Computed values

Formula	Symmetry	Case	Theory	Remark	Surface formation energy [J m-2]
Bi4MgTe7	P-3m1	(10-13) facet	r2SCAN+rVV10	-	0.45
HfZr3C2	R-3m	(01-12) facet	r²SCAN	-	1.83
La2Cd2Zn15	R-3m	(10-11) facet	r²SCAN	-	1.14
Cr3Ir7	C2/m	(1 1 -1) facet	r²SCAN	-	3.00
NaCuO	I4/mmm	(1 1 0) facet	r²SCAN	-	0.39
La17Sc6SbO36	P1	(1 -2 0) facet	PBEsol	may be polar	0.96
LaRhIn2	Cmcm	(0 1 0) facet	r²SCAN	-	0.94
Rb8KNa15Sb8Se32	I-4	(1 0 1) facet	r²SCAN	-	0.25
Ta11Al4	P4_2/mnm	(2 1 0) facet	r²SCAN	-	2.55
ScZr2Sb	P4_2/mmc	(1 1 2) facet	PBEsol	-	1.32
La3Pd4	R-3	(4-3-11) facet	r²SCAN	-	0.95
ErCu4Be	R3m	(21-31) facet	r²SCAN	-	1.68
Nb3Ga	P4_2/n	(1 2 0) facet	r²SCAN	-	2.14
Cs4SrSn3Se9	R3	(10-10) facet	r2SCAN+rVV10	perhaps lowered by a distortion	0.43
TiNbB2	Amm2	(1 1 1) facet	r2SCAN+rVV10	-	3.33
Sc3ZnO	Pm-3m	(111) surface	r²SCAN	-	1.56